{"compound": "unpassivated Si(100) reconstructed into asymmetric dimers with p(2×2) periodicity", "system": "band of the symmetric N-C stretch of CH3 bonded to N (mixed with the rock of CH3 bonded to N; Si-N stretch of N bonded to two C and Si; one mode per cell) at the reacting site after the step SiMe3(NMe2) → SiMe3* + NMe2*, slab model with a cell area of 1.2 nm²", "method": "rev-vdW-DF2", "remark": "the product may have lower forms", "harmonic normal-mode frequency [cm^-1]": 969}
{"compound": "beta-trisilicon tetranitride", "space_group": "P6₃/m, no. 176", "system": "antisite N on the Si sublattice, charge +1, Cs symmetry, local vibrational mode: the only one, mostly of atoms other than the defect's N, in a phonon gap", "method": "PBEsol at r2SCAN's lattice", "remark": "its lab check passed, but had no case like this", "mode frequency (harmonic) [cm^-1]": 820}
{"compound": "hydroxylated (101) face of α-cristobalite SiO₂ with 4.9 OH nm⁻² present as single silanols", "system": "band of the bend of OH bonded to Si (the 3rd highest in wavenumber of 3 such; one mode per cell) at the reacting site after the step O-H* + SiMe2(NMe2)2 → O-SiMe(NMe2)2* + CH4, slab model with a cell area of 1.6 nm²", "method": "r2SCAN+rVV10", "remark": "such values missed their lab check in r2SCAN+rVV10; the product may have lower forms; less sure, as it couples to atoms that were held", "harmonic normal-mode frequency [cm^-1]": 893, "harmonic wavenumber with deuterium substituted for hydrogen [cm^-1]": 653}
{"compound": "magnesium monoxide", "system": "pair made of a B-for-Mg substitution and a Ti-for-Mg substitution, charge +2, C1 but nearly Cs symmetry, local vibrational mode: the 2nd highest of 4", "method": "HSE06 at r2SCAN's lattice", "remark": "its lab check passed, but had no case like this", "mode frequency (harmonic) [cm^-1]": 1180}
{"compound": "gaseous AsI3⁺", "system": "doublet, cation of: arsenic triiodide", "method": "ωB97X-D3(BJ)", "harmonic vibrational frequency of mode 1 of 6 (ascending order) [cm^-1]": 68, "harmonic vibrational frequency of mode 2 of 6 (ascending order) [cm^-1]": 69, "harmonic vibrational frequency of mode 3 of 6 (ascending order) [cm^-1]": 98, "harmonic vibrational frequency of mode 4 of 6 (ascending order) [cm^-1]": 222, "harmonic vibrational frequency of mode 5 of 6 (ascending order) [cm^-1]": 310, "harmonic vibrational frequency of mode 6 of 6 (ascending order) [cm^-1]": 310}
{"compound": "α-aluminium oxide", "space_group": "R3̄c, no. 167", "system": "pair made of a C-for-O substitution and a Si-for-Al substitution, charge -1, C1 symmetry, local vibrational mode: the 2nd highest of 2", "method": "RPBE at r2SCAN's lattice", "remark": "its lab check passed, but had no case like this", "mode frequency (harmonic) [cm^-1]": 953}
{"compound": "m-hafnium dioxide", "system": "pair made of a N-for-O substitution and a Sc-for-Hf substitution, charge +1, at a 3-fold site of O, C1 symmetry, local vibrational mode: the only one, mainly a stretch of O-N", "method": "RPBE at r2SCAN's lattice", "remark": "its lab check passed, but had no case like this", "mode frequency (harmonic) [cm^-1]": 953}
{"compound": "4H-carborundum", "system": "pair made of an Al-for-Si substitution and antisite C on the Si sublattice, 4H polytype, charge -1, C1 symmetry, local vibrational mode: the 2nd highest of 3, in a phonon gap", "method": "RPBE at r2SCAN's lattice", "remark": "its lab check passed, but had no case like this", "mode frequency (harmonic) [cm^-1]": 698}
{"compound": "germanium", "system": "C substitutional, at the measured lattice, charge 0, Td symmetry, local vibrational mode: the only one, 3-fold degenerate", "method": "DFT-r2SCAN", "mode frequency (harmonic) [cm^-1]": 508, "harmonic wavenumber for a supercell of 64 lattice sites with single-k-point sampling [cm^-1]": 519, "harmonic vibrational wavenumber after ¹²C → ¹³C isotopic substitution of the defect's C [cm^-1]": 489}
{"compound": "monoclinic hafnium zirconate", "space_group": "Pc, no. 7", "system": "Si-for-Hf substitution, polar orthorhombic phase, Hf and Zr in alternate (001) planes, charge 0, C1 symmetry, local vibrational mode: the highest of 3", "method": "HSE06 at r2SCAN's lattice", "remark": "its lab check passed, but had no case like this; the structure may be metastable in r2SCAN", "mode frequency (harmonic) [cm^-1]": 987}